DFT results

When rhombohedral SrCu2Ga [R-3m, #166] is calculated with RPBE + Boltzmann transport (remark: the same calculation in r2SCAN missed its lab check), the λ_a at 295 K, electron mean free path from (ρλ)_a/ρ_ph,a is 7.75 nm, the λ_c at 295 K, electron mean free path from (ρλ)_c/ρ_ph,c is 4.44 nm, the current-weighted electron MFP along a at 295 K is 8.30 nm and the current-weighted electron mean free path along the c axis at 295 K is 6.01 nm.
When an N atom (in C6H19N3Sb; bonded to H, 2 C and Sb) of reacted Sb(NMe2)3 (turned into C6H19N3Sb (with H from the slab, on O)) on α-cristobalite SiO2 (101) with silanol number α_OH = 4.9 nm⁻² (single silanols) (θ = 0.61 nm⁻²) is calculated with r²SCAN on r²SCAN+rVV10 geometries (remark: other products may be lower), the Q_Bader of N (ground state) is -1.21 e.
We ran DFT (PBEsol) on Ruddlesden-Popper Sr2TiO4 with 2 Sr replaced by Ba per 4 formula units (lowest arrangement found, stress-free, space group Pmma) (remark: not checked against measurements) and found that its lowest optical phonon frequency ω(Γ) for the 28-atom cell with no LO-TO correction is 58 cm-1 and its highest optic-mode wavenumber at the Brillouin-zone centre (cell of 28 atoms, LO–TO splitting omitted) is 788 cm-1.
When an O vacancy with added H near the interface of SiO2 on 4H-SiC(11-20) (0.6 Å into the amorphous SiO2 from interface 1) is calculated with HISS (remark: one site in one model; the passivant doesn't stay bonded at the defect; the same calculation in HSE06 missed its lab check), the thermodynamic transition level ε(+1/-1) relative to the 4H-SiC valence band maximum is 2.04 eV.
When the gas-phase reaction SiMe3(NiPr2) → SiHMe3 + iPrN=CMe2 is calculated with CCSD(T)//PBE0-D3(BJ) (remark: not checked against measurements), the ΔH_298K for the reaction is 112.7 kJ/mol.
When interstitial Si in W5Si3 [I4/mcm] is calculated with r²SCAN + transition-state theory with r²SCAN vibrations (remark: this method missed its lab check on diffusion in compounds), the log₁₀(D_d / cm² s⁻¹) of the defect itself at 300 °C, perpendicular to the c axis is -13.7.
We ran r²SCAN-D4/SMD//B3LYP-D4 on the aqueous oxidation of the Si-Si bond of Si(OSiH3)(SiH3)2-SiH3 (a cluster model of silicon under its native oxide) by peracetic acid (1 M etchant, +3 explicit H2O, multi-step oxidation) (remark: this method missed its lab check; the change with temperature is unreliable) and found that its log10 of the pseudo-first-order Eyring rate constant per bond in s⁻¹ at 80 °C and 1 mol/L etchant is 2.0.
When F atom elimination from SF5Cl upon gas-phase electron capture to leave the SF4Cl⁻ anion is calculated with B2GP-PLYP-D3(BJ)//ωB97X-D3(BJ) (remark: not checked against measurements), the thermochemical threshold at 0 K is -0.55 eV.
We ran rev-vdW-DF2 on solid Mo(C8H11N)(CO)3 (C8H11N has SMILES CN(C)c1ccccc1) (molecular crystal, space group P-1, Z = 4 in the primitive cell, hypothetical structure based on the Cr analogue) and found that its ρ_calc is 1.753 g/cc.
We ran r²SCAN+rVV10 on one CO2 molecule in amorphous SiO2 network averaging 1/6 OH group per Si atom (model stoichiometry Si36O75H6) (saddle point at a single cell's diffusion bottleneck, in an Si9O9 ring, centered 1.22 Å from the closest atom of the guest-free glass, closest contact d(C–O) = 2.44 Å) (remark: the glass is a bond-switching model; a lower path may be missing) and found that its net charge of the molecule from Bader analysis is -0.04 e, its longest intramolecular bond length is 1.168 Å, its greatest distance moved by any atom of the glass is 2.05 Å and its strain energy of the glass network is 0.93 eV.
When an O atom (neighbours Ga at 1.83 Å (which has 4 O), Zn at 1.95 Å (4 O), In at 2.21 Å (6 O), Zn at 2.26 Å (4 O); 2.95 Å from the defect) at an O vacancy (charge 0; the missing O was bonded to 1 In, 1 Ga and 1 Zn; nearest metals Ga at 1.6 Å, Zn at 1.8 Å, In at 2.0 Å, Zn at 3.4 Å and Ga at 3.5 Å) in amorphous In-Ga-Zn-O (In:Ga:Zn = 1:2:1) (broadening of 1 eV, energy axis shifted so the ZnO peak matches experiment) is calculated with LAK with a full core hole on r²SCAN geometries (remark: not checked against measurements; a learned potential made the glass), the maximum cross-section σ_max of the 1st of 4 O K-edge absorption peaks is 0.86 Mb, the X-ray absorption cross-section σ at the 2nd of 4 O K-edge peaks is 0.76 Mb, the O K-edge NEXAFS cross section at the 3rd of 4 maxima is 0.80 Mb and the O K-edge NEXAFS peak height (absolute cross section, 4th of 4 peaks) is 0.88 Mb.
We ran PBE0-D3(BJ)//ωB97X-D3(BJ) on the gas-phase EI fragmentation CuHCl + e⁻ → [CuH]⁺ + Cl + 2e⁻ (remark: not checked against measurements) and found that its thermochemical threshold at 0 K is 11.92 eV.
We ran transition-state theory on r²SCAN+rVV10 on the reaction B-O + H2O → B-OH + H-O of one molecule with one B-O bond in borosilicate glass with an atomic ratio B:Si = 4:15 (modeled as Si30B8O72) (site selected for a low-lying product state, B–O distance 1.37 Å, first shell of 3 O for the attacked B and 2 B for the leaving O, B–O–B = 130°) (remark: not checked against measurements; the glass is a bond-switching model; may be several orders of magnitude too high; no tunnelling or back reaction) and found that its log10(k/s⁻¹) at 25 °C, with the molecule already next to the bond is -1.0 and its log10 of the number of reactions per bond per second at 25 °C when equilibrated with the gas at 1 bar is -2.3.
When the gas-phase dissociative electron attachment e⁻ + CHClBrI → CClBrI⁻ + H is calculated with r²SCAN-D4//ωB97X-D3(BJ) (remark: not checked against measurements), the thermochemical threshold at 0 K is 1.45 eV.
We ran transition-state theory on HSE06-D3(BJ)//r²SCAN+rVV10 with a ωB97M-V cluster correction on the reaction Cl* + H* → HCl(g) (recombinative desorption) with one atom from each of two neighbouring top atoms that aren't dimerised (GeH-Cl and GeH-H) on otherwise H-covered Si(001)-2×1, with its top three layers of Ge (2.36 nm² cell) (remark: r2SCAN+rVV10 missed its lab check on barriers; a lower path may exist) and found that its log10 k (k in s⁻¹) at 400 °C is -2.9, its log10 k (k in s⁻¹) at 600 °C is 0.8, its log10 k (k in s⁻¹) at 800 °C is 3.2 and its log10 k (k in s⁻¹) at 1000 °C is 4.8.
We ran binary-encounter-Bethe (BEB) theory on Hartree-Fock orbitals with an ωB97M-V threshold on gaseous BaF2 (name: barium difluoride) (remark: not checked against measurements; too low, as an outer core shell is left out) and found that its maximum total ionisation cross section by electron impact is 5.92 Å² and its electron impact energy at maximum σ_ion is 90 eV.
We ran r²SCAN+rVV10 on the band of the O-H stretch of OH bonded to two Al (the lower in wavenumber of 2 such; 7 modes per cell) on OH-terminated α-Al2O3(0001) with 15.3 bridging OH nm⁻² (simulation cell of 1.4 nm²) (remark: such values missed their lab check in r2SCAN+rVV10) and found that its intensity-weighted mean harmonic frequency is 3808 cm-1, its fundamental frequency in the Morse oscillator model is 3620 cm-1 and its ν̃_harm with H replaced by ²H is 2770 cm-1.
When an O atom (bonded to 1 In and 3 Zn; 3.05 Å from the defect) at an O vacancy (charge +2; the missing O was bonded to 2 In and 1 Ga; nearest metals In at 2.5 Å, In at 2.6 Å, Ga at 2.6 Å, Ga at 3.2 Å and Zn at 3.2 Å) in amorphous InGaZnO4 cooled from the melt at 3 K/ps is calculated with LAK on r²SCAN geometries (remark: such values missed their lab check; a learned potential made the glass), the ¹⁷O quadrupole coupling C_Q (eQV_zz/h) is 3.39 MHz.
We ran optB88-vdW//r²SCAN+rVV10 on tetrakis(dimethylamido)hafnium adsorbed on a full inhibitor layer of hexafluoroacetylacetone (enol) (bound by Hhfac → C5HO2F6* + ½ H2; 2.7 per nm²), less one molecule per cell, on bare Cu(111) surface (supercell area of 1.48 nm²) (remark: not checked against measurements; the inhibitors move aside, over an unknown barrier) and found that its adsorption energy for molecular (undissociated) adsorption, negative if favorable is -1.31 eV.
We ran ωB97M-V//ωB97X-D3(BJ) on the gas-phase dissociative ionization e⁻ + ZnMe(OEt) → Zn(OEt)⁺ + CH3 + 2 e⁻ (remark: not checked against measurements) and found that its thermochemical threshold at 0 K is 11.41 eV.
When gaseous InMeF (name: fluoro(methyl)indium) is calculated with ωB97X-D3(BJ), the zero-point vibrational energy is 0.990 eV, the lowest normal-mode frequency (harmonic) is 67 cm-1 and the maximum harmonic vibrational wavenumber is 3201 cm-1.
We ran r2SCAN meta-GGA on a Zn atom (bonded to 4 O; 2.76 Å from the defect) at an O vacancy holding two H (charge 0; as two H on metals; the missing O was bonded to 1 Ga and 3 Zn; nearest metals Zn at 2.0 Å, Zn at 2.1 Å, Ga at 2.6 Å, Zn at 2.8 Å and Zn at 3.3 Å) in amorphous In-Ga-Zn oxide (In:Ga:Zn = 1:3:6) (remark: such values missed their lab check; a learned potential made the glass) and found that its zinc-67 quadrupolar coupling C_Q is 19.7 MHz and its η_Q is 0.57.
We ran rev-vdW-DF2 on an ordered monolayer of the sulfonic acid C10H5F17O3S (R-SO3H → RSO3* + H*, R = 1H,1H,2H,2H-perfluorodecyl, H* on a surface anion) on bare (-111)-oriented monoclinic HfO2 surface (surface density 3.44 molecules per nm², 3 in each cell) (remark: not checked against measurements) and found that its per-molecule reaction energy ΔE_r (from the uncoated surface and gaseous reactant, ΔE_r < 0 favorable) is -3.40 eV and its energy change per unit area on reaction of the gas with the uncoated surface (negative if energy is released) is -11.7 eV/nm².
When the gas-phase reaction Ni(CH2CHCH2)Cp → NiCp + CH2CHCH2 is calculated with rev-vdW-DF2//PBE0-D3(BJ) (remark: not checked against measurements), the ΔH_298K of reaction is 358.0 kJ/mol.